Computed values

S3 Se3 Sn2 Ti1 [P3m1, trigonal], under biaxial strain of -0.8% in the (0001) plane by rev-vdW-DF2 → volume 23.0 Å³ per atom
Al1 In1 N4 Sc2 [Pmmm, orthorhombic], at p = 5 GPa by DFT-LDA → volume 10.4 Å³ per atom